Calculated properties

2H-vanadium ditelluride in P6₃/mmc by r2SCAN+rVV10 => maximum ρλ over the transport axes 59.4 ×10⁻¹⁶ Ω m²
monoclinic IrAg₂CaF₈ in P2/m by r²SCAN => average spin moment ms per Ir site including the moments it induces 0.99 Bohr magnetons
Ca2Ir2ZnAl in Ibam by r²SCAN => bare conduction-electron plasma energy Ep 3.50 eV, minimum unscreened ħω_p over polarizations 2.22 eV, lowest plasmon energy ħω_pl 12.17 eV, plasmonic quality factor −ε1/ε2 at 633 nm 0.22, solar absorptance of an opaque sample 40 %, T_lum (film thickness 10 nm) 25 %
triclinic GdLa₃N₄ in P1 by r²SCAN => Gd–N nearest-neighbor distance 2.37 angstrom, La–N nearest-neighbor distance 2.47 angstrom
rhombohedral YbRbO₂ in R3̄m by r²SCAN => bulk/shear modulus ratio 1.67, speed of sound (longitudinal) 4.72 km s⁻¹, shear wave velocity 2.72 km s⁻¹, average elastic wave velocity vm 3.02 km s⁻¹, θD 354 K, amorphous limit of the lattice thermal conductivity 0.87 W/(m·K)
BaNb2F11 in Ibam by r²SCAN => principal component of the electric field gradient at the barium site 4.45 ×10²¹ V/m², asymmetry parameter η of the Ba EFG tensor 0.97, abs(CQ) for Ba 25.4 MHz, highest NQR transition frequency for Ba 14.5 MHz, principal component of the electric field gradient at the niobium site -9.93 ×10²¹ V/m², asymmetry parameter η of the Nb EFG tensor 0.88
trigonal Ga₂Ir₂AcLi in P3̄m1 by r²SCAN => volume per atom 19.1 Å³ per atom
Nb2CoAs in P21/m by r²SCAN => number of electrons in occupied 4d states per Nb atom 4.3, centre of gravity of the occupied Nb 4d states with respect to the Fermi energy -2.63 eV, number of electrons in occupied 3d states per Co atom 7.8, centre of gravity of the occupied Co 3d states with respect to the Fermi energy -2.34 eV, number of electrons in occupied 4s states per As atom 1.5, centre of gravity of the occupied As 4s states with respect to the Fermi energy -12.70 eV
CsMnZrSe3 in Cmcm by r2SCAN+rVV10 => bare plasma frequency ωpl 1.98 eV, square root of the mean-square Fermi velocity 3.84 ×10⁵ m/s, resistivity–mean free path product (ρλ) 51.9 ×10⁻¹⁶ Ω m², ωp,min 0.10 eV, ħω_p (max) 2.80 eV, figure of merit ρλ along the optimal transport axis 28.1 ×10⁻¹⁶ Ω m²
tetragonal GaZrSc in I4mm by r²SCAN => width of the energy range where the principal components of Re ε differ in sign 0.00 eV, average imaginary part of the interband relative permittivity (800–2500 nm) 35
triclinic Ti₂CaS₄ in P1̄ by r²SCAN => bare plasma frequency ωpl 1.47 eV, square root of the mean-square Fermi velocity 3.13 ×10⁵ m/s, resistivity–mean free path product (ρλ) 75.8 ×10⁻¹⁶ Ω m², ωp,min 0.18 eV, ħω_p (max) 2.52 eV, figure of merit ρλ along the optimal transport axis 26.3 ×10⁻¹⁶ Ω m²
CsRuSe2 in C2/c by r2SCAN+rVV10 => E_above_hull 96 meV/atom, E_coh 3.93 eV atom⁻¹, density ρ 5.25 g/cm³
rhombohedral Pa₂CeO₇ in R3̄m by r²SCAN => volume per atom 13.5 Å³ per atom
tetragonal Cs₄OI₂ in I4/mmm by r2SCAN+rVV10 => volume per atom 45.4 Å³ per atom
orthorhombic lead copper vanadate hydroxide in Pnma by HSE => theoretical Eg 3.68 eV
trigonal InFeAg₂O₄ in P3̄m1 by r2SCAN+U shifted to the HSE06 gap => refractive index for 589 nm light polarised normal to the c axis 2.52, refractive index n in the crystallographic c direction at λ = 589 nm 2.36
Pd3Pt12Zn in P4/mmm by r²SCAN => absolute local spin moment on Pd including SOC 0.00 Bohr magnetons, absolute local spin moment on Pt including SOC 0.00 Bohr magnetons, net spin magnetic moment including spin–orbit interaction 0.00 μB per formula unit
rhombohedral NbHf₃Sc₃N₈ in R3̄m by r²SCAN => Nb–N nearest-neighbor distance 2.12 angstrom, Hf–N nearest-neighbor distance 2.22 angstrom, Sc–N nearest-neighbor distance 2.25 angstrom
monoclinic GaTcLi₂H₆ in Cm by HSE => theoretical Eg 3.07 eV
monoclinic GaAuBa₄ in C2/c by r²SCAN => net spin magnetic moment including spin–orbit interaction 0.23 μB per formula unit
orthorhombic AlMoV in Cmcm by r²SCAN => real permittivity ε′ at 633 nm 3.2, optical dielectric constant (imaginary part, 633 nm) 26
monoclinic Hf₆C₃O₂N in C2/m by r²SCAN => total DOS at the Fermi energy calculated with SOC 0.23 per eV per atom, cohesive energy with SOC 7.57 eV atom⁻¹
orthorhombic AlZr₂ in Cmcm by r²SCAN => ⟨q_Bader⟩(Zr) 0.53 e, ⟨q_Bader⟩(Al) -1.07 e
orthorhombic Co₂SbP in Pmmn by r²SCAN => volume per atom 14.0 Å³ per atom
Mg3Rh2Ag3 in P-62m by r²SCAN => ⟨q_Bader⟩(Mg) 1.57 e, ⟨q_Bader⟩(Rh) -1.63 e, ⟨q_Bader⟩(Ag) -0.48 e
C24H30Cl4N4O2 in P-1 by r2SCAN + spin-orbit coupling => VB spin splitting 0.00 meV, linear-in-k valence-band spin-splitting parameter 0.00 eV Å, conduction-electron spin splitting 0.00 meV, spin-splitting parameter α of the conduction band 0.00 eV Å
tetragonal Ti₂Cu₂Gd₂CeCaBa₂O₁₄ in P4mm by r2SCAN+U => Ti–O nearest-neighbor distance 1.85 angstrom, Cu–O nearest-neighbor distance 1.95 angstrom, Gd–O nearest-neighbor distance 2.10 angstrom, Ce–O nearest-neighbor distance 2.26 angstrom, Ca–O nearest-neighbor distance 2.31 angstrom, Ba–O nearest-neighbor distance 2.77 angstrom
monoclinic NiCu₂GeO₄ in P2/m by HSE => theoretical direct band gap 2.45 eV
orthorhombic MoSnRbF₆ in Imma by r2SCAN+U => largest sphere-integrated spin magnetisation 1.72 Bohr magnetons, stabilization energy of the best altermagnetic state over the best competing magnetic state -2.3 meV per magnetic atom
monoclinic C₁₄H₁₀N₄S₂ in P2₁/c by HSE => theoretical direct band gap 2.89 eV, theoretical SOC-corrected band gap 2.86 eV
Co5RhO8 in R-3m by HSE => maximum absolute local magnetic moment on Co (atomic-sphere integration) 2.49 Bohr magnetons
hexagonal ScH₂I₃ in P6₃/mmc by r2SCAN+rVV10 => heat of formation -0.91 eV atom⁻¹